Calculations on N2O* → N2* + O* on ethylbenzene-precovered Mo(110) (1.7 molecules/nm²) (1.75 nm² cell, PhEt: ethylbenzene) with rev-vdW-DF2 (remark: this method missed its lab check on clean surfaces' barriers; the layer rearranges into a higher form than its reference, and a lower one may exist; the search may have missed a lower arrangement of the layer; no saddle was found on the path) yield an energy at the proposed path's maximum minus that of the non-interacting adsorbed products of 3.32 eV and an energy of the highest point on the proposed path relative to the gas-phase reactant of -2.89 eV.